Calculated properties

crystal & space group & functional & result \\
\hline
w-AlN & - & DFT (r2SCAN) & electron DOS mass 0.31 m₀; hole DOS mass 1.77 m₀; minimum energy separation to the next conduction band for states near the CBM 2.56 eV; m*$_{e}$ along the lightest axis 0.31 m₀; m*$_{e}$ along the heaviest axis 0.32 m₀; magnitude of the exchange splitting of the conduction band edge 0.00 eV \\
YMoN$_{2}$ & P-1, no. 2 & r2SCAN, without spin-orbit coupling, at 300 K & electron DOS mass 1.54 m₀; hole DOS mass 1.67 m₀ \\